According to HSEsol, the (010) surface plane of ScBiSe₃ in No. 11 (slab thickness = 3.9 Å) has an electron affinity of 3.8 eV. At the HSE06 level, the (010) surface of In2SnTeO8 in Cmmm (10.5 Å film) shows an electron affinity of 5.8 eV. At the r2SCAN level, an atomically thin sheet of PbI₂ in No. 156 (2-layer) shows an electron affinity of 3.7 eV. According to HISS+SOC, the (100) surface plane of La₂SnSe₅ in No. 55 (slab thickness = 4.0 Å) (remark: doubtful: this k-mesh is coarse for a metal) has an electron affinity of 5.0 eV. According to HSE06+D3(BJ), an atomically thin sheet of Th₂S₂SeH₂ in No. 166 (3-layer) has an electron affinity of 4.2 eV. At the LDA level, the (101) surface plane of ZnAl₂Se₄ in No. 121 (slab thickness = 9.7 Å) shows an electron affinity of 4.2 eV. According to r2SCAN+D4, the (100) surface plane of Zn₃SSe₂ in No. 119 (slab thickness = 3.9 Å) has an electron affinity of 3.1 eV. According to HSE12, the (112̄0) surface plane of CaZnGe in No. 194 (slab thickness = 8.5 Å) has an electron affinity of 3.1 eV.